Calculations on the (11-20) surface of RhCu [P-6m2, hexagonal] (4.0 Å film) with LDA (remark: doubtful) yield a largest atomic spin magnetic moment of 0.000 μ_B.